First-principles data

compound & symmetry & theory & DOS at the Fermi level [per eV per atom] \\
\hline
Nb$_{2}$MoS$_{6}$ & C2/m, no. 12 & r2SCAN+rVV10 & 0.30 \\
Ti$_{6}$RhPd$_{5}$ & Immm, no. 71 & r2SCAN meta-GGA & 0.79 \\